{"formula": "hydroxylated α-cristobalite SiO₂(101) (single silanols, 4.9 OH/nm²)", "case": "band of the antisymmetric C-H stretch of CH3 bonded to C (2 modes per cell) at the reacting site after the step O-MoCl4* + AlEt3 → O-MoEtCl3* + AlEt2Cl (earlier: MoCl5 binds at O-H and loses Cl as HCl), supercell cross-section 1.6 nm²", "xc": "DFT-PBEsol", "remark": "such values missed their lab check in r2SCAN+rVV10; another conformer than in r2SCAN+rVV10; the product may have lower forms", "intensity-weighted average harmonic wavenumber [1/cm]": 3013}